4H-SiC, Ni substituting for C, neutral defect on a quasi-cubic C site of the 4H lattice / DFT-HSE06 (remark: from a small supercell, whose images affect the defect strongly) / nickel–silicon distance for the 2 closest silicon neighbors 2.04 Å / Ni–Si bond-stretching force constant (2 nearest Si neighbours) 17.3 eV/Å² / 3rd to 4th shortest Ni–Si interatomic distance 2.12 Å / Ni–Si bond-stretching force constant k (3rd–4th closest Si atoms) 11.5 eV/Å²